DFT results

B2GP-PLYP-D3(BJ)//ωB97X-D3(BJ) run on electron-impact ion-pair formation from gas-phase TeO₂Br₂ giving rearranged TeO₂Br⁺ and Br⁻ (remark: not checked against measurements) finished: thermochemical threshold energy at 0 K = 8.00 eV
transition-state theory on HSE06-D3(BJ)//r²SCAN+rVV10 run on amorphous HfO₂ surface with an OH density of 6.7 nm⁻², reaction O-H* + Hf(MeCp)2Me2 → O-Hf(MeCp)2Me* + CH4 (Hf(MeCp)2Me2 = dimethylbis(methylcyclopentadienyl)hafnium) at a full inhibitor layer of aniline (bound by aniline + OH* → C6H6N* + H2O; 4.2 per nm²), less one molecule per cell,, 10 Pa gas pressure, 1.19 nm² cell (remark: not checked against measurements; a surface atom is drawn up, over an unknown barrier; an unconfirmed saddle; one patch of a glass that a learned potential made; with estimated vibrations) finished: log10 of the net rate per site in s⁻¹, ignoring competing reactions (150 °C) = -19.5, log10 of the net rate per site in s⁻¹, ignoring competing reactions (250 °C) = -16.4, log10 of the net rate per site in s⁻¹, ignoring competing reactions (350 °C) = -14.3
rev-vdW-DF2//r²SCAN+rVV10 run on Mo(110) (clean surface), reaction MoO2(acac)2 → MoO(acac)2* + O* (MoO2(acac)2 = bis(acetylacetonato)dioxomolybdenum), supercell area of 1.54 nm² (remark: not checked against measurements; a structure isn't fully relaxed; other bonds change too) finished: reaction energy (from the separated reactants to the adsorbed products, with the surface annealed) = -6.71 eV
ωB97M-V/C-PCM//B3LYP-D4 run on reaction HF + SiCl(OSiH₃)₃ → HCl + SiF(OSiH₃)₃ in aqueous solution, 1 molar in pure water, molecules treated as undissociated, explicit solvent omitted (remark: checked against only a few measurements) finished: Gibbs energy of reaction at 25 °C = -45.1 kJ/mol
r²SCAN+rVV10 run on threefold-coordinated Ge atom with one dangling bond and three Ge neighbours, near the interface between GeO₂ and Ge(001), 0.9 Å into the Ge from interface 1, total charge 0, reaction: Ge• + HF → Ge-F + H (remark: one path at one site in one model; a route with other bond changes is lower; may include a change elsewhere in the stack; the end is hardly a minimum; not checked against measurements) finished: reverse barrier = 0.01 eV
DFT (PBEsol) run on Al segregant at the N-terminated Ir(111)/TiN(111) coincidence interface, 1.02 nm² of interface per solute atom, surface cell ratio 16:13, relative rotation 13.9°, residual TiN strain 0.8% / 0.8% (remark: not checked against measurements; an idealized interface, with no sites tried inside the TiN) finished: segregation energy from a substitutional site in bulk Ir (negative if bound) (most stable site) = -0.84 eV
PBE0-D3(BJ)//ωB97X-D3(BJ) run on gaseous Hf(O)H⁺, triplet, rearranged, cation of: hydridooxohafnium finished: electronic energy of the singlet relative to the triplet = 0.24 eV
HSE06 on r²SCAN geometries run on amorphous phase of In-Ga-Zn-O with 1:1:4 cation stoichiometry, O atom (bonded to 3 In and 1 Zn at 1.94 to 2.16 Å), defect-free, melt-quenched sample 2 (remark: such values missed their lab check; a learned potential made the glass) finished: quadrupole coupling C_Q of ¹⁷O = 1.72 MHz
rev-vdW-DF2//PBE0-D3(BJ) run on gas-phase reaction SiCl3OH → SiCl3O + H (remark: not checked against measurements) finished: reaction enthalpy at 298 K = 499.9 kJ/mol
LAK on r²SCAN geometries run on amorphous phase of In-Ga-Zn-O with 2:1:3 cation stoichiometry, Zn atom (bonded to 4 O at 1.91 to 2.00 Å), defect-free, melt-quenched sample 1 (remark: such values missed their lab check; a learned potential made the glass) finished: quadrupole coupling C_Q of ⁶⁷Zn = -10.2 MHz
transition-state theory on rev-vdW-DF2//r²SCAN+rVV10 run on bare Cu(111), reaction Ru(EtCp)2 → C14H17Ru* + H* (by C-H scission; Ru(EtCp)2 = bis(ethylcyclopentadienyl)ruthenium) at a full inhibitor layer of pyridine (bound by pyridine → C5H4N* + ½ H2; 4.7 per nm²), 1.48 nm² cell, gas at 10 Pa (remark: not checked against measurements; the inhibitors move aside, over an unknown barrier; with estimated vibrations) finished: Arrhenius activation energy of the reaction from the adsorbed state (250 °C) = 2.51 eV, log10 of the rate constant of the reaction from the adsorbed state in s⁻¹ (250 °C) = -10.3, log10 of the reverse rate constant in s⁻¹ (250 °C) = 9.4, log10 of the reaction probability per collision (250 °C) = -24.5
r2SCAN meta-GGA run on amorphous InGaZnO₄ (a-InGaZnO₄), In atom (bonded to 5 O; 3.49 Å from the defect) at an O vacancy (charge +2; the missing O was bonded to 2 Ga and 1 Zn; nearest metals Zn at 1.6 Å, Ga at 2.3 Å, Ga at 2.3 Å, Ga at 2.6 Å and Ga at 3.2 Å) (remark: such values missed their lab check, which had only other elements; a learned potential made the glass) finished: quadrupole coupling C_Q of ¹¹⁵In = 147 MHz, field-gradient asymmetry η = 0.73
r2SCAN meta-GGA run on amorphous phase of In-Ga-Zn-O with 3:1:1 cation stoichiometry, O atom (bonded to 2 In and 1 Ga; 3.01 Å from the defect) at interstitial H (charge -1; as a hydroxyl; nearest metals In at 2.4 Å, In at 2.5 Å, In at 2.9 Å, Ga at 2.9 Å and Ga at 3.3 Å) (remark: such values missed their lab check; a learned potential made the glass; metals trap two of the electrons, and in HSE06 such forms are almost never as stable as charge +1) finished: quadrupole coupling C_Q of ¹⁷O = 5.30 MHz, field-gradient asymmetry η = 0.64
ωB97M-V//ωB97X-D3(BJ) run on gas-phase dissociative electron attachment e⁻ + GeMe2Et → GeMeEt⁻ + CH3 (remark: not checked against measurements) finished: thermochemical threshold energy at 0 K = 1.50 eV
DD-PBE0 on r²SCAN geometries run on single Sb impurity in porous organosilicate glass (SiCOH) with methyl groups numbering two-thirds of the Si atoms, q = -1, midgap Fermi level, mean over the most stable site in each supercell (remark: not checked against measurements; the glass is a bond-switching model) finished: solution energy (against a free Sb atom) = 2.39 eV
r²SCAN+rVV10 run on amorphous Si₃N₄, surface groups: 4.3 NH₂/nm² + 4.3 NH/nm², reaction N-H* + Hf(NO3)4 → N-Hf(NO3)3* + HNO3, supercell area of 1.16 nm² (remark: this method missed its lab check on barriers; crowded by its periodic images; its edge-sharing tetrahedra may be unusually reactive; one patch of a glass that a learned potential made; the slab has a lower form) finished: activation barrier (from the adsorbed state) = 1.11 eV, transition-state energy (relative to the separated reactants) = -0.78 eV